DFT results

a perfect crystal of bcc Mo, pulled normal to (321) at 0 K with the lateral lattice held and no shear, in its smallest cell, which allows no slip, tension positive / r²SCAN / σn at ε = 33.75%: 44.5 GPa / σn at ε = 34.5%: 44.5 GPa / σn at ε = 36%: 44.4 GPa / σn at ε = 39%: 43.9 GPa / σn at ε = 42%: 43.2 GPa
perfect crystal of fcc Cu, uniaxial tensile strain perpendicular to (111) at 0 K, no Poisson contraction or shear, minimal cell precluding slip, positive in tension / PBEsol / σn at ε = 30%: 24.2 GPa / σn at ε = 33%: 22.8 GPa
a perfect crystal of fcc Ir, pulled normal to (111) at 0 K with the lateral lattice held and no shear, in its smallest cell, which allows no slip, tension positive / PBEsol / σn at ε = 18%: 56.1 GPa / σn at ε = 18.75%: 56.1 GPa / σn at ε = 19.5%: 55.9 GPa / σn at ε = 21%: 55.2 GPa / σn at ε = 24%: 53.0 GPa / σn at ε = 27%: 49.8 GPa
interstitial carbon impurity at the Σ9 (114)[1-10] symmetric tilt grain boundary in body-centred cubic tungsten, 1 C atom per 0.21 nm² of GB, loaded normal to the GB at 0 K, lateral dimensions fixed, 34-site bicrystal, minimum width 4.5 Å, GB spacing 13 Å, strain relative to the clean bicrystal length, tension positive / RPBE (remark: not fully relaxed) / σn at ε = 16.5%: 25.7 GPa / σn at ε = 18%: 25.7 GPa
Σ5 (210)[001] symmetric tilt grain boundary in fcc Al, uniaxial strain along the GB normal at 0 K with no lateral strain, 32-site bicrystal supercell, shortest dimension 4.0 Å, 15 Å between GBs, E_cut = 450 eV, zero strain at the clean bicrystal length, positive in tension / RPBE / σn at ε = 0%: 0.1 GPa / σn at ε = 3%: 2.7 GPa / σn at ε = 6%: 4.9 GPa / σn at ε = 9%: 6.7 GPa / σn at ε = 12%: 7.5 GPa / σn at ε = 15%: 8.2 GPa